{"compound": "monoclinic Hf₀.₅Zr₀.₅O₂, space group P21/c, doped with silver (6.25% of cation sites) and containing 4.69% compensating oxygen vacancies", "system": "fully relaxed, single Hf₁₅Zr₁₅Ag₂O₆₁ SQS", "method": "r2SCAN+rVV10", "mean Bader charge of Ag [e]": 0.63, "mean Bader charge of Hf [e]": 2.71, "mean Bader charge of Zr [e]": 2.67, "mean Bader charge of O [e]": -1.34}